- Ir(CH2CHCHCH2)Cp adsorbed on Ir(100): rev-vdW-DF2 (remark: this method missed its lab check on binding energies) harmonic-oscillator adsorption free energy at 10 Pa, 200 °C -0.21 eV, harmonic-oscillator adsorption free energy at 10 Pa, 300 °C 0.06 eV, harmonic-oscillator adsorption free energy at 10 Pa, 400 °C 0.32 eV
- bilayer of GaSe-type GaInTe2 (Te-In-Ga-Te from the bottom) on GaSe-type GaInTe2 (Te-Ga-In-Te from the bottom) in AbbA CbbC stacking, sites lettered from the bottom, anions in capitals: r2SCAN+rVV10 (remark: not checked against measurements) VBM energy at 0.15 of the way from Γ to K, with the vacuum level above the slab set to zero -5.184 eV, proportion of the valence-band-edge state localised in layer 1 from the bottom 50 %, proportion of the valence-band-edge state localised in layer 2 from the bottom 50 %, CBM energy at the Γ point referenced to the top-surface vacuum level -3.876 eV, layer-resolved CBM weight (layer 1, numbered bottom to top) 50 %, layer-resolved CBM weight (layer 2, numbered bottom to top) 50 %
- single W adatom on Cu(111) with Bi in a quarter of its top layer: transition-state theory on PBEsol with r2SCAN+rVV10's prefactor (remark: not checked against measurements; the adatom is metastable, as it's lower once it enters or rearranges the surface; functionals disagree on its spin; the added element's arrangement is assumed; the prefactor is assumed, and may be tenfold off) single-path rate of place exchange between adatom and surface atom at 25 °C 0.040 s⁻¹, single-path rate of place exchange between adatom and surface atom at 100 °C 25 s⁻¹, single-path rate of place exchange between adatom and surface atom at 250 °C 38000 s⁻¹, single-path rate of place exchange between adatom and surface atom at 400 °C 2.2e+06 s⁻¹
- Gd-doped antipolar orthorhombic Pbca Hf0.5Zr0.5O2 with 12.5% Gd on the cation sites and 3.12% charge-compensating O vacancies on the O sites, clamped to the polar phase's (111) plane at +2% biaxial strain, in its own lowest orientation, one quasi-random Hf14Zr14Gd4O62 cell: r2SCAN+rVV10 average Bader charge per Gd atom 2.21 e, average Bader charge per Hf atom 2.73 e, average Bader charge per Zr atom 2.68 e, average Bader charge per O atom -1.36 e
- cubic InAl3As4 (space group P-43m), Ca_Al center, an ordered alloy, in the growth that favours it most, with chemical potentials relative to the elements of -2.56 eV for Ca and -1.21 eV for Al: r2SCAN with HSE06 band edges (remark: not converged with the cell's size; the defect may not keep this charge in a larger cell; not checked against measurements) ΔE_f(q = +1) with the Fermi energy at the VBM 2.74 eV
- alpha-aluminum oxide, La_Al-Mg_Al complex, charge 0, spin 1/2, about C1 symmetry, nucleus: Al with 6 O at 1.79 to 2.00 Å, 1.97 Å from the atom with the most spin: r2SCAN on HSE06 geometries (remark: the isotropic part lacks core polarization) ²⁷Al isotropic hyperfine coupling constant -12.6 MHz, b(²⁷Al) = (A_∥ − A_iso)/2 0.60 MHz
- Os (space group P63/mmc), In migration by the vacancy mechanism, on Os's site, paired with a vacancy of Os: DFT-r2SCAN Bader charge on In at the saddle point 0.76 e, In magnetic moment at the saddle point 0 μ_B, relaxation volume at the saddle point 4.2 Å3, d_min(In-Os) at the TS 2.70 Å
- N diffusion along the coincidence interface of Ru(0001) with N-terminated wurtzite AlN(000-1), matched at 4:3 surface cells, rotated by 30°, AlN strained by 0.5% and 0.5%: DFT-r2SCAN (remark: this method missed its lab check; an idealized interface) relative energy of substitutional N, referenced to the most stable N state there 0.00 eV, relative stability of the N interstitial (energy above the lowest-energy N state there) 0.04 eV